formula	space group	functional	refractive index extrapolated to infinite wavelength	ε∞	refractive index at 589 nm	long-wavelength birefringence	double refraction for 589 nm light	photon energy hν at the 1 per micron onset of direct absorption [eV]
Rb2TlRuCl6	I4/m	r2SCAN+rVV10 shifted to the HSE06 gap	1.93	3.71	2.04	0.032	0.031	3.09